Formula; Symmetry; Case; Functional; Remark; Result
Hf(OiPr)4 adsorbed on Si(100)-(2×1), with one Cl on each dimer atom; -; coverage 0.42 per nm², intact; r2SCAN+rVV10; "not checked against measurements; counts from the monomer, though the vapour can be largely dimers"; energy of adsorption, negative when adsorption is favorable -0.82 eV
layered hexagonal GaN co-doped with 8.33 cat% Mg and 8.33 cat% Si, held flat; -; no applied stress, one SQS realization with cell contents Ga₄₀Mg₄Si₄N₄₈; PBEsol; the same calculation in HSE06 missed its lab check; computed band gap Eg (counting any defect levels) 1.48 eV
reaction NiCp(NO)* → Ni(cyclo[CCHCHCHCH])(NO)* + H* on Si-terminated NiSi2(111); -; -; r2SCAN+rVV10//rev-vdW-DF2; this method puts whole depositions too far uphill; ΔrE for separately adsorbed species -0.38 eV
Ca-doped BaZrO₃ perovskite (2 Ca replacing Ba per 8 f.u.); -; orthorhombic Pmm2, single special quasirandom structure, stress-free, pseudocubic axes a ≤ b ≤ c; PBEsol; the same calculation in PBEsol on the r2SCAN+rVV10 structure missed its lab check; "high-frequency dielectric constant along a 4.88; clamped-ion permittivity along the b axis 4.87; optical-frequency dielectric constant for E ∥ c 4.93"
initially bare Al(111), after adsorbing 1.2 Cl per nm²; -; removal of one surface atom as AlCl(g), 0.83 nm² cell; rev-vdW-DF2//r2SCAN+rVV10; "not checked against measurements; an upper bound"; energy cost of removal at the easiest site found, with any ligands abstracted from the surface 2.16 eV
wurtzite GaN alloyed with Li and Si at 4.17% and 8.33% of the cation sites, respectively; -; no applied stress, one SQS realization with cell contents Ga₄₂Si₄Li₂N₄₈; r2SCAN; the same calculation in r2SCAN+rVV10 missed its lab check; "in-plane optical dielectric constant (perpendicular to c) 5.24; extraordinary component of the high-frequency dielectric tensor, E ∥ c 5.39"
amorphous phase of InGaZnO₄ (270 K/ps quench); -; "Zn atom (bonded to 5 O; 3.89 Å from the defect) at an O vacancy holding two H (charge 0; as two H on metals; the missing O was bonded to 3 Zn; nearest metals Zn at 1.6 Å, Zn at 2.1 Å, Zn at 2.3 Å, Zn at 3.1 Å and In at 3.7 Å)"; LAK on r2SCAN geometries; "such values missed their lab check; a learned potential made the glass"; C_Q (e²qQ/h) of ⁶⁷Zn -9.7 MHz
diamond-cubic Ge; Fd-3m; Au_{Ge} defect, total magnetization (μB): 1 for q = 0, 0 for q = -1; HSE06; "the spin is unsure; such values missed their lab check"; "full width at half maximum of the emission band at 0 K for electron capture at charge 0 0.08 eV; spectral width of the emission at T = 0 K (h⁺ capture, initial q = -1) 0.03 eV"
SiBr(a) → Br(a) + Si(a) dissociation step on the W(110) facet; -; -; RPBE//rev-vdW-DF2; not checked against measurements; ΔrE for separately adsorbed species -0.51 eV
α-cristobalite SiO2(101) with 4.9 Si-H per nm²; -; "surface Si atom (bonded to H and 3 O; level with the surface's top heavy atom; one of 4 alike)"; r2SCAN on r2SCAN+rVV10 geometries; -; "Q_Bader of Si (ground state) 3.10 e; Q_Bader of Si (final state, incl. core-hole charge) 3.06 e"
gas-phase dissociative ionization e⁻ + ScCl2(NHMe) → ScCl2 + NHMe⁺ (rearranged) + 2 e⁻; -; -; ωB97M-V//ωB97X-D3(BJ); "not checked against measurements; unsure, as CCSD(T) disagrees"; thermodynamic energy threshold E_thr at 0 K 9.98 eV
a regular Si-O bond near the interface of HfO2/SiO2 on Si(001); -; 1.7 Å into the amorphous SiO2 from interface 1, the upper (001) face of Si against SiO2, total charge 0, reaction: among the atoms of Si-O + H2O, a step that breaks Hf-O and O-H and forms O-H and Si-O; HSE06; "one path at one site in one model; a more direct path may be much lower; an end point may not be fully relaxed; not checked against measurements"; TS energy referenced to the separated reactants, neutral site and gas-phase H₂O 1.54 eV
RhCl(PF3)2 adsorbed on Si-terminated MnP-type RhSi(011) (axes b < a < c); -; -; detailed balance with unit sticking on rev-vdW-DF2; this method missed its lab check on binding energies; "log10 of the desorption rate constant in s⁻¹ at 200 °C -22.0; log10 of the desorption rate constant in s⁻¹ at 300 °C -15.1; log10 of the desorption rate constant in s⁻¹ at 400 °C -10.3"
LiPd; P-6m2; -; r2SCAN+SOC; not checked against measurements; "a-axis Drude plasma energy squared 51.7 eV²; (ħω_p,c)² 11.9 eV²"
one Pd atom on suspended graphene with a H-saturated double vacancy, each of its 4 edge atoms bearing one H; -; adsorbed state, 74-atom supercell of the sheet; r2SCAN+rVV10; -; work function Φ from the vacuum level on the atom's side 3.91 eV
polar Pca2₁ Hf₀.₅Zr₀.₅O₂ containing Mg on 3.12% of cation sites together with compensating O-site vacancies on 1.56% of O sites; -; (111)-oriented film at 0% epitaxial strain, biaxial, one Zr₁₆Hf₁₅MgO₆₃ special quasirandom structure, uniform switching through the t-phase; LDA; not checked against measurements; "transition-state energy for polarization switching, relative to the initial polar state 42.9 meV per formula unit; energy difference between the reversed and initial states at fixed dopant positions 9.8 meV per formula unit; ½ΔP on switching, c-axis component 51.9 μC cm⁻²"
amorphous In-Ga-Zn oxide (In:Ga:Zn = 1:3:2); -; Ga atom (bonded to 4 O at 1.81 to 1.92 Å) (the higher in coupling of 2 such), defect-free, quenched sample 5; r2SCAN with semicore states; "such values missed their lab check; a learned potential made the glass"; nuclear quadrupole coupling constant C_Q of ⁷¹Ga 20.8 MHz
slab model of the orthorhombic Pca21 Hf₀.₅Zr₀.₅O₂ (011) surface (free-standing, 12 cation layers); -; polar axis: c, ordering: alternate Hf/Zr planes, positive face: F⁻ added, negative face: O → F, count on each face: 1 per 37 Å² cell; one-shot HSE06 on r2SCAN+rVV10 orbitals and geometries; "this method missed its lab check; the k-mesh can miss a band edge"; "IP (bulk VBM, P⁺ surface) 9.45 eV; IP (bulk VBM, P⁻ surface) 7.26 eV"
SiO2 on 4H-SiC(11-20); -; "O atom (bonded to 2 Si at 1.61 Å with an angle of 126°; 5.4 Å into the amorphous SiO2 from the interface) in a stack"; r2SCAN ΔSCF on HSE06 geometries; "atoms' shifts narrowly missed their lab check; one small model of the interface"; O 1s core-level shift with respect to the mean binding energy in the a-SiO₂ interior -0.02 eV
one K atom on free-standing monolayer 1T-ZrS2 with one S vacancy in the upper face; -; at its deepest site; r2SCAN+rVV10; -; "atom height above the monolayer mid-plane 3.78 Å; QTAIM charge of K 0.90 e; nearest-neighbour K–S distance 3.10 Å; nearest-neighbour K–Zr distance 3.85 Å"
pseudomorphic V on bare cubic TaN(100); -; -; RPBE; "the same calculation in r2SCAN+rVV10 missed its lab check on wetting; depends on the slab's thickness, as the crystal is unstable; a soft, vacancy-free slab, unlike the real crystal; the slab's layers can slide, which moves energies by 0.2 eV"; "energy cost per film atom of growing monolayer 1 from strain-free bulk metal (negative when wetting is favoured) 0.56 eV; ΔEf (ML 2) per atom vs. unstrained bulk metal -0.50 eV; γ(1 ML/substrate) − γ(bare substrate), with μ_metal = E_bulk 0.93 J/m²; −E_ads per atom for the first monolayer, relative to free atoms (positive = bound) 4.28 eV"
α-Al2O3; R-3c; Ge migration by the vacancy mechanism, path: the lowest for long-range travel within one plane, on Al's site, paired with a vacancy of Al, charge -2; PBEsol; not checked against measurements; migration energy barrier 2.16 eV
zinc blende BP; F-43m; Ta_{B} defect, growth conditions chosen to minimise the dopant's formation energy, chemical potentials of -1.48 eV (Ta) and -0.39 eV (B) referenced to the elements; r2SCAN with HSE06 band edges; "not converged with the cell's size; not checked against measurements"; "formation energy (charge +2, Fermi level at VBM) 5.50 eV; formation energy (charge +1, Fermi level at VBM) 6.17 eV; formation energy (charge 0, Fermi level at VBM) 6.88 eV; formation energy (charge -1, Fermi level at VBM) 9.19 eV; formation energy (EF = Eg/2) 6.88 eV"
wurtzite AlN alloyed with Mg and Ta at 16.7% and 8.33% of the cation sites, respectively; -; (0001) thin film under +3% biaxial strain, one quasirandom Al₃₆Mg₈Ta₄N₄₈ supercell, monodomain state; PBEsol; not checked against measurements; "piezoelectric modulus e33 2.91 C/m²; piezoelectric modulus e31 -0.48 C/m²; piezoelectric modulus e15 -0.11 C/m²; e31,f -2.38 C/m²"